Calculated properties

Compound  Space group  Case  Functional  Remark  ⁶⁷Zn isotropic hyperfine interaction A_iso [MHz]  b(⁶⁷Zn) (hyperfine convention A∥ = a + 2b) [MHz]
ZnO  -  defect pair of a tin substitutional on zinc and a vacancy on the zinc sublattice, charge +2, spin 1, about Cs symmetry, nucleus: Zn with 4 O at 1.94 to 2.02 Å, 2.02 Å from the atom with the most spin, mean of 2 alike  HSE06  the isotropic part lacks core polarization  -8.64  1.03
InGaZnO4  P2/m, #10  defect pair of a lithium substitutional on zinc and a nitrogen substitutional on oxygen, Ga and Zn ordered in rows, charge +1, spin 1/2, on the O site with 2 Ga and 2 Zn at a mean 2.03 Å, about C1 symmetry, nucleus: Zn with 4 O at 1.95 to 2.21 Å, 2.34 Å from the atom with the most spin  PBEsol on HSE06 geometries  this charge is never the stable one; the isotropic part lacks core polarization  14.8  4.16